With DFT-LDA, we obtain for the (112̄0) facet of trigonal Ru₃Co₂Ni (space group P3m1) (3.9 Å film) a vacuum work function of 4.41 eV.

Calculations on the (110) surface of Nb2MoCo (space group Fm-3m) (6.6 Å film) with GGA-PBEsol yield a vacuum work function of 4.61 eV.

Calculations on a sheet of Ag2BrCl3 (space group Pm) (3 layers) with r2SCAN+D3(BJ) (remark: doubtful) yield a vacuum work function of 7.01 eV.

Calculations on the (112̄0) facet of rhombohedral BaCuZn₂ (space group R3̄m) (6.4 Å film) with WC yield a vacuum work function of 2.43 eV.